We ran hybrid DFT (HSE06) on CrWCu8 intermetallic (P2/m) (remark: doubtful: the cell and its end members may not have kept one structure) and found that its mixing energy relative to WCu4 and CrCu4 in the R-3m structure is -21.75 meV/atom.